First-principles data

| Compound | Space group | Case | experiment | Theory | Result |
|---|---|---|---|---|---|
| tungsten vanadium oxide WV₂O₆ | No. 5 | ferromagnetic (110) planes stacked antiferromagnetically | WV2O6 (P42/mnm): density = 6560 kg/m³ | GGA-PBEsol | D_calc 3.557 g/cm³; mean nearest-neighbour (NN) spacing 1.793 Å |
| yttrium ruthenium tin germanide Y₃RuSn₃Ge₂ | No. 189 | +1.5% [1-100] uniaxial strain | - | GGA-PBEsol | calculated energy band gap 0.00 eV |
| Cs3TaO2S2 | Imm2 | - | - | GGA-PBEsol | volume 35.6 A^3/atom |
| MgRh₄Ga₃ intermetallic | No. 166 | at p = 8 GPa | - | optPBE-vdW | near-Fermi-level density of states (DOS, window half-width ≈ 0.2 eV) 0.178 states/eV per atom |
| TiTaAl intermetallic | No. 194 | - | - | rVV10 | near-Fermi-level density of states (DOS, window half-width ≈ 0.2 eV) 0.411 states/eV per atom |
| SnGe₂STe₂ | No. 164 | at p = 2 GPa | - | DFT-LDA | volume 24.2 A^3/atom |
| Fe₂Ni₇ intermetallic | No. 189 | (10-10) in-plane biaxial strain of +2.4%, no out-of-plane cell relaxation | - | r²SCAN | calculated energy band gap 0.00 eV |
| hafnium cobalt nickel silicide Hf₃Co₂Ni₂Si₅ | No. 25 | - | - | vdW-DF3-opt1 | near-Fermi-level density of states (DOS, window half-width ≈ 0.4 eV) 0.585 states/eV per atom |
| nickel boride Ni₃B₂ | No. 74 | - | - | r²SCAN | formation enthalpy 0.01 eV per atom |
| Co₃Ni intermetallic | No. 166 | ε_biax = +1.5% in the (0001) plane | - | PBEsol+DMFT | calculated energy band gap 0.00 eV |
| CoZnAl₂ intermetallic | No. 63 | - | - | r2SCAN+rVV10 | magnetization M 0.11 μB/atom |
| Co4P4Se3S | R3 | +1% biaxial strain in the (11-20) plane | - | GGA-PBEsol | E_strain 2.896 meV/atom; average in-plane normal stress (+ tensile, − compressive) 3.508 GPa |